Simulation summary

With r²SCAN, we obtain for tetragonal CoCuSc2 in P4/mmm a magnetic moment of 0.17 μB per atom. With r²SCAN, we obtain for rhombohedral Ba2Mn2N6Pu in R-3m a DOS at the Fermi level of 0.12 per eV per atom. With r2SCAN+rVV10 shifted to the HSE06 gap, we obtain for triclinic C4H8MgN2O8S in P-1 an optical absorption edge at 1 μm⁻¹ (direct transitions only) of 4.56 eV, a calculated blueshift of the absorption onset from the bandgap of 0.02 eV, an optical absorption edge at 10 μm⁻¹ (direct transitions only) of 4.61 eV, an optical absorption coefficient for vertical transitions at a wavelength of 589 nm of 0.00 per μm and a maximum theoretical PV efficiency for a 0.5-micrometer-thick absorber (direct absorption only) of 0.0 %. Calculations on Rb2GeAs2Se6 in P-3 with HSE yield a calculated minimum vertical gap between the valence and conduction bands of 1.16 eV and a calculated band-gap energy (incl. SOC) of 0.90 eV. Calculations on triclinic CuLu2O14S2Te2 in P-1 with r2SCAN+U yield a calculated minimum vertical gap between the valence and conduction bands of 2.64 eV and a calculated band-gap energy (incl. SOC) of 2.61 eV. Calculations on cubic MgNiRhTi in F-43m with r²SCAN yield an interband part of Im ε(ω) at a photon energy of 0.5 eV of 87, an interband part of Im ε(ω) at a photon energy of 0.75 eV of 35, an interband part of Im ε(ω) at a photon energy of 1 eV of 22, an interband part of Im ε(ω) at a photon energy of 1.25 eV of 21, an interband part of Im ε(ω) at a photon energy of 1.5 eV of 19 and an interband part of Im ε(ω) at a photon energy of 2 eV of 17. With HSE, we obtain for rhombohedral Cd2CrGa3O8 in R-3m a calculated minimum vertical gap between the valence and conduction bands of 3.41 eV. With r²SCAN, we obtain for cubic Lu3NTl in Pm-3m a lightness (L*) of 77, a color coordinate a* of 3, a color parameter b* of 5 and a chroma (C*ab) of 5. With r²SCAN, we obtain for tetragonal BaPt2SnZn in I-4m2 a formation energy per atom of -0.74 eV atom⁻¹. Calculations on Rb2LiIrH6 in P-3m1 with r²SCAN yield a mean Bader charge on rubidium atoms of 0.82 e, a mean Bader charge on lithium atoms of 0.87 e, a mean Bader charge on iridium atoms of 0.02 e and a mean Bader charge on hydrogen atoms of -0.42 e. With r²SCAN, we obtain for Y2RuIrGa4 in Amm2 a real part of the dielectric function at 633 nm of 0.61 and an absorptive part ε2 of the complex permittivity for 633 nm light of 15. Calculations on hexagonal Ga3Nb2Ni in P63/mmc with r²SCAN yield a per-atom electron population of the occupied Ga(4p) states of 2.3 and an occupied Ga 4p band centre relative to EF of -4.09 eV.